[r²SCAN+rVV10] C16H24CoN6O12 (P-1): main component Vzz of the EFG tensor at Co = -14.1 ×10²¹ V/m², EFG asymmetry parameter η at the Co site = 0.17, Co quadrupolar coupling magnitude = 143 MHz, highest-frequency Co NQR line = 30.6 MHz
[DFT-r2SCAN] ZrNb2Ru3 intermetallic (Cmmm): main component Vzz of the EFG tensor at Zr = -1.08 ×10²¹ V/m², EFG asymmetry parameter η at the Zr site = 0.88, Zr quadrupolar coupling magnitude = 4.58 MHz, highest-frequency Zr NQR line = 1.24 MHz, main component Vzz of the EFG tensor at Nb = -0.33 ×10²¹ V/m², EFG asymmetry parameter η at the Nb site = 0.55
[DFT-r2SCAN] H-lanthanum orthoborate: main component Vzz of the EFG tensor at La = -10.6 ×10²¹ V/m², EFG asymmetry parameter η at the La site = 0.16, La quadrupolar coupling magnitude = 52.8 MHz, highest-frequency La NQR line = 11.3 MHz, main component Vzz of the EFG tensor at B = 2.67 ×10²¹ V/m², EFG asymmetry parameter η at the B site = 0.02
[r²SCAN+rVV10] Rb4OIBr (Cmcm): main component Vzz of the EFG tensor at O = 0.93 ×10²¹ V/m², EFG asymmetry parameter η at the O site = 0.02, O quadrupolar coupling magnitude = 0.575 MHz, highest-frequency O NQR line = 0.172 MHz, main component Vzz of the EFG tensor at I = -3.52 ×10²¹ V/m², EFG asymmetry parameter η at the I site = 0.21
[r²SCAN+rVV10] S1 Se1 Sn1 (P63mc): main component Vzz of the EFG tensor at Sn = 0.68 ×10²¹ V/m², EFG asymmetry parameter η at the Sn site = 0.00, main component Vzz of the EFG tensor at Se = -5.67 ×10²¹ V/m², EFG asymmetry parameter η at the Se site = 0.00, main component Vzz of the EFG tensor at S = -5.90 ×10²¹ V/m², EFG asymmetry parameter η at the S site = 0.00
[r²SCAN+rVV10] C5H11NO2 (Pnma): main component Vzz of the EFG tensor at N = 0.059 ×10²¹ V/m², EFG asymmetry parameter η at the N site = 0.06, N quadrupolar coupling magnitude = 0.029 MHz, highest-frequency N NQR line = 0.022 MHz
[DFT-r2SCAN] BaF3 (barium fluoride) (P21/m): main component Vzz of the EFG tensor at Ba = 5.78 ×10²¹ V/m², EFG asymmetry parameter η at the Ba site = 0.03, Ba quadrupolar coupling magnitude = 33.0 MHz, highest-frequency Ba NQR line = 16.5 MHz
[DFT-r2SCAN] Pr2SnS5 (praseodymium tin sulfide) (Pbam): main component Vzz of the EFG tensor at Sn = 3.70 ×10²¹ V/m², EFG asymmetry parameter η at the Sn site = 0.20
[DFT-r2SCAN] Sc3RuSi3 (scandium ruthenium silicide) (C2/m): main component Vzz of the EFG tensor at Ru = -3.17 ×10²¹ V/m², EFG asymmetry parameter η at the Ru site = 0.69, Ru quadrupolar coupling magnitude = 35.2 MHz, highest-frequency Ru NQR line = 9.81 MHz
[DFT-r2SCAN] MgNbPd4 intermetallic (C2/m): main component Vzz of the EFG tensor at Mg = 0.94 ×10²¹ V/m², EFG asymmetry parameter η at the Mg site = 0.85, Mg quadrupolar coupling magnitude = 4.53 MHz, highest-frequency Mg NQR line = 1.23 MHz, main component Vzz of the EFG tensor at Nb = -1.66 ×10²¹ V/m², EFG asymmetry parameter η at the Nb site = 0.93
[DFT-r2SCAN] NbMoMn4 (F-43m): main component Vzz of the EFG tensor at Nb = -1.08 ×10²¹ V/m², EFG asymmetry parameter η at the Nb site = 0.90, Nb quadrupolar coupling magnitude = 8.35 MHz, highest-frequency Nb NQR line = 1.30 MHz, main component Vzz of the EFG tensor at Mo = 2.86 ×10²¹ V/m², EFG asymmetry parameter η at the Mo site = 0.21
[DFT-r2SCAN] Ca2ScS3 (calcium scandium sulfide) (P-3m1): main component Vzz of the EFG tensor at Ca = -0.40 ×10²¹ V/m², EFG asymmetry parameter η at the Ca site = 0.00, Ca quadrupolar coupling magnitude = 0.394 MHz, highest-frequency Ca NQR line = 0.085 MHz, main component Vzz of the EFG tensor at Sc = -0.01 ×10²¹ V/m²
[DFT-r2SCAN] Sr5InAl5 intermetallic (P-6m2): main component Vzz of the EFG tensor at In = 4.29 ×10²¹ V/m², EFG asymmetry parameter η at the In site = 0.00, In quadrupolar coupling magnitude = 80.1 MHz, highest-frequency In NQR line = 13.4 MHz
[r²SCAN+rVV10] CsCuZrTeSe2 (Cmcm): main component Vzz of the EFG tensor at Cs = -7.47 ×10²¹ V/m², EFG asymmetry parameter η at the Cs site = 0.63, Cs quadrupolar coupling magnitude = 0.620 MHz, highest-frequency Cs NQR line = 0.127 MHz, main component Vzz of the EFG tensor at Cu = -0.64 ×10²¹ V/m², EFG asymmetry parameter η at the Cu site = 0.05
[DFT-r2SCAN] LaPtCu intermetallic (P63/mmc): main component Vzz of the EFG tensor at La = -2.90 ×10²¹ V/m², EFG asymmetry parameter η at the La site = 0.00, La quadrupolar coupling magnitude = 14.5 MHz, highest-frequency La NQR line = 3.10 MHz, main component Vzz of the EFG tensor at Cu = 7.00 ×10²¹ V/m², EFG asymmetry parameter η at the Cu site = 0.00
[DFT-r2SCAN] Nb4Co2N (niobium cobalt nitride) (Fd-3m): main component Vzz of the EFG tensor at Co = 2.52 ×10²¹ V/m², EFG asymmetry parameter η at the Co site = 0.00, Co quadrupolar coupling magnitude = 25.6 MHz, highest-frequency Co NQR line = 5.48 MHz, main component Vzz of the EFG tensor at N = 0.07 ×10²¹ V/m², EFG asymmetry parameter η at the N site = 0.00